Simulation summary

Crystal; Symmetry; Case; Theory; Largest long-lived d-shell local moment in the paramagnetic state [Bohr magnetons]; Largest unscreened (instantaneous) d-shell local moment [Bohr magnetons]
MgVO3; Cmcm; substitutional phosphorus on the oxygen site (P_O) (2-fold site), 1-in-18 replacement; PBEsol+DMFT; 1.017; 1.592